Pd2NiAu intermetallic in R-3m / HISS / computed Eg: 0.0 eV
Sr5Ca intermetallic in Pmmn, (010) surface, 12.5 Å slab / rev-vdW-DF2 / computed Eg: 0.0 eV
ordered CdS0.2Se0.8 in I-4, (100) surface, 9.5 Å slab / r²SCAN / computed Eg: 1.2 eV
Mg2ZnN2 (magnesium zinc nitride) in C2/m, (100) surface, 9.3 Å slab / GGA-PBEsol / computed Eg: 1.0 eV
GeSe2 in P3121 / HSE / computed Eg: 2.2 eV; vs measured: GeSe2 (amorphous): optical gap = 2.2 eV (optical absorption)
Nb2Si (niobium silicide) in I4/mcm / MVS / computed Eg: 0.0 eV
Sc2ZrGa2, (101) film, about 12 Å thick (on the ordered crystal's own axes), with Al for the outermost Ga / HISS / computed Eg: 0.0 eV
CsBH4 in F-43m, (001) surface, 7.2 Å slab / evGW0@r2SCAN (remark: doubtful) / computed Eg: 9.4 eV
RuCo2Ni3Al6 intermetallic in Pmm2 / HISS / computed Eg: 0.0 eV
TaRh2Al intermetallic in I4/mmm / HSEsol / computed Eg: 0.0 eV
MnTiF6 (manganese titanium fluoride) in Fm-3m / HSE / computed Eg: 4.0 eV
Ba2MgSeO6 in Fm-3m / r²SCAN / computed Eg: 1.5 eV
La4CoCl5 (lanthanum cobalt chloride) in C2/m / OFR2 / computed Eg: 0.2 eV
Au8AgZn6 intermetallic, (0001) thin film, around 11 Å in thickness, indices relative to the ordered structure's axes, outermost Au exchanged for Cu / GGA-PBEsol / computed Eg: 0.0 eV
Co3Cu intermetallic in R-3m, (11-20) surface, 6.1 Å slab / HISS / computed Eg: 0.0 eV
B19′ NiTi, (001) surface, 18.6 Å slab / HSE / computed Eg: 0.0 eV; vs measured: bulk NiTi (martensite, P21/m): band gap = 0 eV (metallic, no gap)